Al4BiSb3 (P-43m) by r2SCAN+rVV10 -> shear modulus 31 GPa, Young's modulus 77 GPa